First-principles data

We ran DFT (PBEsol) on Mn14FeCo (space group P4/mmm) (remark: doubtful) and found that its DOS within ~0.4 eV of E_F is 1.276 states/eV per atom, its electron spin polarization in an energy window around E_F is -6.10 % and its maximum atom-resolved spin moment is 1.417 μB.
When Ta3Nb5As3P5 (space group P1) is calculated with DFT (r2SCAN), the DOS within ~0.4 eV of E_F is 0.201 states/eV per atom.
We ran hybrid DFT (HSE06) on neutral H at an interstitial site (H_i) in Tl3Sr5 (space group Fmmm) (32-atom cell) and found that its DOS within ~0.4 eV of E_F is 0.830 states/eV per atom.
We ran DFT (PBEsol) on a neutral Pd antisite on the Hf site (PdHf) in Pd9Hf2Mg (space group P4/mmm) (24-atom cell) and found that its DOS within ~0.4 eV of E_F is 0.778 states/eV per atom.
When Mn substituting for Ta (3-fold site) in Ta2NbMoC3 (space group R3m) (1 in 8) is calculated with DFT (r2SCAN), the DOS within ~0.4 eV of E_F is 0.319 states/eV per atom, the electron spin polarization in an energy window around E_F is -1.46 %, the net magnetic moment of the simulation cell (spin only) is 3.707 μB and the maximum atom-resolved spin moment is 3.380 μB.
We ran rVV10 on Mo6NbTi (space group Amm2) and found that its DOS within ~0.4 eV of E_F is 0.645 states/eV per atom.
We ran TM on C-site Si (SiC) in TiZrCSe (space group P63mc) (1 in 8) and found that its DOS within ~0.4 eV of E_F is 0.321 states/eV per atom.
When a neutral Zr-site vacancy (VZr) (3-fold site) in AlZr4N2 (space group Cmcm) (28-atom cell) is calculated with DFT (r2SCAN), the DOS within ~0.4 eV of E_F is 0.380 states/eV per atom.
We ran DFT (PBEsol) on O-site Se (SeO) in Al2Sc6O (space group Fm-3m) (1 in 4) and found that its DOS within ~0.4 eV of E_F is 0.975 states/eV per atom.
When Ni5Pd4CoFe (space group Cm) is calculated with hybrid DFT (HSE06) (remark: doubtful: the cells may be in different spin or electronic states, so their differences needn't come from the stated change), the DOS within ~0.4 eV of E_F is 0.330 states/eV per atom, the electron spin polarization in an energy window around E_F is -31.57 % and the mixing energy relative to Co2Pd4Ni5 and Fe2Pd4Ni5 in the C2/m structure is -8.586 meV atom⁻¹.
When a neutral Sc vacancy in YSc4 (space group C2/m) (30-atom cell) is calculated with DFT (PBEsol), the DOS within ~0.4 eV of E_F is 1.742 states/eV per atom.
When ZnCu6Pt (space group P4/mmm) is calculated with hybrid DFT (HSE06), the DOS within ~0.4 eV of E_F is 0.219 states/eV per atom.
We ran DFT (r2SCAN) on Sc-site Ti (TiSc) (10-fold site) in FeSc3Si3 (space group C2/m) (1 in 18) and found that its DOS within ~0.4 eV of E_F is 0.587 states/eV per atom.
When IrFe7 (space group I4/mmm) is calculated with r2SCAN+rVV10, the DOS within ~0.4 eV of E_F is 0.644 states/eV per atom, the electron spin polarization in an energy window around E_F is -43.57 % and the maximum atom-resolved spin moment is 2.923 μB.
We ran DFT (r2SCAN) on Ag-site Hg (HgAg) in AgS2 (space group Fmmm) (1 in 10) and found that its DOS within ~0.4 eV of E_F is 0.179 states/eV per atom.
When a neutral Hf antisite on the In site (HfIn) in InNbHf (space group I4mm) (27-atom cell) is calculated with r2SCAN+D3(BJ), the DOS within ~0.4 eV of E_F is 0.877 states/eV per atom.
We ran DFT (PBEsol) on a neutral Sb-site vacancy (VSb) in InNi2CoSb (space group P-6m2) (30-atom cell) and found that its DOS within ~0.4 eV of E_F is 0.911 states/eV per atom, its electron spin polarization in an energy window around E_F is -21.02 %, its net magnetic moment of the simulation cell (spin only) is 4.971 μB and its maximum atom-resolved spin moment is 1.667 μB.
When a neutral Ir antisite on the Pt site (IrPt) in PtIr7 (space group Fm-3m) (32-atom cell) is calculated with hybrid DFT (HSE06), the DOS within ~0.4 eV of E_F is 0.784 states/eV per atom.
We ran DFT (r2SCAN) on the (100) Rh2Sb surface (space group Pnma) (5.7 Å film) and found that its DOS within ~0.4 eV of E_F is 0.943 states/eV per atom.
We ran DFT (r2SCAN) on NiTiSc (space group Pnma) and found that its DOS within ~0.4 eV of E_F is 0.725 states/eV per atom.
We ran rev-vdW-DF2 on a neutral Te vacancy (6-fold site) in NbTe5 (space group Cmcm) (36-atom cell) and found that its DOS within ~0.4 eV of E_F is 0.424 states/eV per atom.
We ran DFT (LDA) on Ga5Co (space group I4/mcm) and found that its DOS within ~0.4 eV of E_F is 0.361 states/eV per atom.
We ran DFT (PBEsol) on Ca-site La (LaCa) in Pd6YCa (space group P4/mmm) (1 in 4) and found that its DOS within ~0.4 eV of E_F is 0.721 states/eV per atom.
When S-site F (FS) in NbS (niobium monosulfide) (space group P-3m1) (1 in 18) is calculated with DFT (r2SCAN), the DOS within ~0.4 eV of E_F is 0.582 states/eV per atom.
When vanadium-site Ti (Ti_V) in Ir3VCa2 (space group P63/mmc) (1 in 6) is calculated with r2SCAN+SOC, the DOS within ~0.4 eV of E_F is 0.732 states/eV per atom.
We ran optB88-vdW on a neutral P-site vacancy (VP) (next to 3 Al and 1 In) in AlIn3N2P2 (space group P3m1) (32-atom cell) and found that its DOS within ~0.4 eV of E_F is 0.142 states/eV per atom.
When half-Heusler ErNiSb (space group F-43m) is calculated with mBEEF, the DOS within ~0.4 eV of E_F is 1.412 states/eV per atom, the electron spin polarization in an energy window around E_F is -93.91 % and the maximum atom-resolved spin moment is 2.642 μB.
We ran DFT (PBEsol) on Mo4NbTa3 (space group P4/mmm) and found that its DOS within ~0.4 eV of E_F is 0.682 states/eV per atom.
When Fe-site As (AsFe) in B2 FeCo (1 in 16) is calculated with DFT (PBEsol), the DOS within ~0.4 eV of E_F is 0.906 states/eV per atom, the electron spin polarization in an energy window around E_F is -61.39 %, the net magnetic moment of the simulation cell (spin only) is 67.45 μB and the maximum atom-resolved spin moment is 2.742 μB.
We ran vdW-DF-cx on a neutral N-site vacancy (VN) (5-fold site) in TaZr3Hf3N8 (space group R-3m) (30-atom cell) and found that its DOS within ~0.4 eV of E_F is 0.286 states/eV per atom.
When Au2ScMgSi2 (space group P-6m2) is calculated with N12, the DOS within ~0.4 eV of E_F is 0.293 states/eV per atom.
When neutral H at an interstitial site (H_i) in Ta3Si2 (space group P4/mbm) (30-atom cell) is calculated with DFT (PBEsol), the DOS within ~0.4 eV of E_F is 0.523 states/eV per atom.